La3ZnSi2 in Cmcm by r2SCAN+rVV10 → shear modulus 37 GPa, Young's modulus 92 GPa
Sm4SnS2 in Cmcm by r²SCAN → shear modulus 37 GPa, Young's modulus 94 GPa
BeRh2O4 in Pnma by r2SCAN+U → shear modulus 106 GPa, Young's modulus 277 GPa
ZrSi2 in Fddd by r²SCAN → shear modulus 103 GPa, Young's modulus 245 GPa [measured: ZrSi2 (Cmcm): Young's modulus = 262.82 GPa (293 K)]
Zn2TiON2 in Cmc21 by r²SCAN → shear modulus 55 GPa, Young's modulus 148 GPa
YMgNi4 in F-43m by r²SCAN → shear modulus 63 GPa, Young's modulus 163 GPa
SrAl2Si2O8 in C2/c by r2SCAN+rVV10 → shear modulus 31 GPa, Young's modulus 83 GPa
LaAgIn5 in P4/mmm by GGA-PBEsol → shear modulus 26 GPa, Young's modulus 67 GPa
Nb6Mo5Ru in Immm by r²SCAN → shear modulus 94 GPa, Young's modulus 247 GPa
YRuCu in Imma by r²SCAN → shear modulus 47 GPa, Young's modulus 128 GPa
ScSbO4 in Cmmm by r2SCAN+rVV10 → shear modulus 100 GPa, Young's modulus 257 GPa
TiSn4O10 in P-421m by r2SCAN+rVV10 → shear modulus 101 GPa, Young's modulus 262 GPa
sodium metathioborate in R-3c by r2SCAN+rVV10 → shear modulus 8 GPa, Young's modulus 21 GPa
LiNiMnO4 in Imma by r2SCAN+U → shear modulus 69 GPa, Young's modulus 177 GPa
Ca5Ge2Bi in I4/mcm by r²SCAN → shear modulus 32 GPa, Young's modulus 77 GPa
TaMn3 in P3m1 by r²SCAN → shear modulus 103 GPa, Young's modulus 233 GPa
Ca2YSbO6 in P21/c by r²SCAN → shear modulus 81 GPa, Young's modulus 206 GPa
Cu2NiSiO5 in C2/m by r2SCAN+U → shear modulus 50 GPa, Young's modulus 132 GPa
CaCo2F6 in P-31m by r2SCAN+U → shear modulus 31 GPa, Young's modulus 83 GPa
KCeAuS3 in Cmcm by r2SCAN+rVV10 → shear modulus 21 GPa, Young's modulus 53 GPa
TiMo7 in Im-3m by r²SCAN → shear modulus 110 GPa, Young's modulus 289 GPa
NiCr2Te4 in Fd-3m by r²SCAN → shear modulus 20 GPa, Young's modulus 54 GPa
Cu2MgO4 in I41/amd, treated as non-magnetic by r2SCAN+U → shear modulus 28.5 GPa, Young's modulus 76.9 GPa
PdPt4Sb2 in P4/mmm by r2SCAN+rVV10 → shear modulus 49 GPa, Young's modulus 135 GPa
Na2MgSnS4 in P2/m by r2SCAN+rVV10 → shear modulus 36 GPa, Young's modulus 89 GPa
Gd2Co2Zn in Immm by r²SCAN → shear modulus 29 GPa, Young's modulus 76 GPa
CePa2O7 in Immm by r2SCAN+rVV10 → shear modulus 85 GPa, Young's modulus 228 GPa
BaRh2 in Fd-3m by r²SCAN → shear modulus 31 GPa, Young's modulus 85 GPa
Ta5Ga3 in I4/mcm by r²SCAN → shear modulus 111 GPa, Young's modulus 281 GPa
Li4Ba3Bi4 in Immm by r²SCAN → shear modulus 22 GPa, Young's modulus 54 GPa
Zr2N in P-31m by r²SCAN → shear modulus 85 GPa, Young's modulus 220 GPa
Mg2PtO4 in Imma by r²SCAN → shear modulus 63 GPa, Young's modulus 166 GPa